DFT results

Q: What does r2SCAN+rVV10 give for KCdBi (P4/nmm)?
A: The net magnetic moment μ is 0.0 Bohr magnetons per atom.

Task: estimate the r2SCAN+rVV10 result for monoclinic Tl3TmTe6 (Cm) (remark: 4f moments left out).
Answer: net magnetic moment μ 0.0 Bohr magnetons per atom

Task: estimate the r2SCAN+rVV10 result for triclinic BaPbBr4 (P-1).
Answer: net magnetic moment μ 0.0 Bohr magnetons per atom

Task: estimate the PBE result for cubic LiBr (F-43m).
Answer: net magnetic moment μ 0.0 Bohr magnetons per atom

Q: What does HSE06 give for trigonal Tl2TiF6 (P-3m1)?
A: The net magnetic moment μ is 0.0 Bohr magnetons per atom.

Q: What does r2SCAN+U+rVV10 give for trigonal CrWCl6 (P-31m)?
A: The net magnetic moment μ is 0.8 Bohr magnetons per atom.

Task: estimate the r2SCAN result for rhombohedral Cu3VTeS3 (R3m).
Answer: net magnetic moment μ 0.0 Bohr magnetons per atom

Q: What does r2SCAN give for LaSc(BO3)2 (C2)?
A: The net magnetic moment μ is 0.0 Bohr magnetons per atom.

Q: What does r2SCAN+rVV10 give for tetragonal UAsN (I4/mmm)?
A: The net magnetic moment μ is 0.0 Bohr magnetons per atom.

Task: estimate the r2SCAN result for cubic Ti6OsSi (Pm-3).
Answer: net magnetic moment μ 0.5 Bohr magnetons per atom

Task: estimate the r2SCAN+U result for triclinic Y5U2O12 (P1) (remark: the magnetic order is undecided).
Answer: net magnetic moment μ 0.2 Bohr magnetons per atom

Task: estimate the r2SCANh result for cubic MnH2 (Fm-3m).
Answer: net magnetic moment μ 1.2 Bohr magnetons per atom

Q: What does r2SCAN give for orthorhombic BeMnCrS4 (Pnma)?
A: The net magnetic moment μ is 1.0 Bohr magnetons per atom.

Task: estimate the r2SCAN result for monoclinic Hf6Rh3Au4Sn7 (C2).
Answer: net magnetic moment μ 0.0 Bohr magnetons per atom

Task: estimate the r2SCAN+U result for orthorhombic Tl2Co4O7 (Imm2).
Answer: net magnetic moment μ 0.2 Bohr magnetons per atom

Q: What does r2SCAN give for orthorhombic Cs3KSn4 (Cmcm)?
A: The net magnetic moment μ is 0.0 Bohr magnetons per atom.

Task: estimate the r2SCAN result for tetragonal TaVW2B6 (I41md).
Answer: net magnetic moment μ 0.0 Bohr magnetons per atom

Q: What does PBE give for rhombohedral Gd3O2NH2 (R3m)?
A: The net magnetic moment μ is 0.0 Bohr magnetons per atom.

Task: estimate the r2SCAN result for monoclinic V2O3(OH) (Pm).
Answer: net magnetic moment μ 0.4 Bohr magnetons per atom

Task: estimate the r2SCAN+rVV10 result for orthorhombic KOH·4H2O (Amm2).
Answer: net magnetic moment μ 0.0 Bohr magnetons per atom

Q: What does PBE give for monoclinic NaAuSe2 (P21/c)?
A: The net magnetic moment μ is 0.0 Bohr magnetons per atom.

Q: What does PBE give for CsCrBr3 (C2/c)?
A: The net magnetic moment μ is 0.0 Bohr magnetons per atom.

Task: estimate the r2SCAN result for monoclinic Cs3Sc2Sb3 (C2/m).
Answer: net magnetic moment μ 0.0 Bohr magnetons per atom

Task: estimate the r2SCAN result for orthorhombic CuCN2 (Cmcm).
Answer: net magnetic moment μ 0.0 Bohr magnetons per atom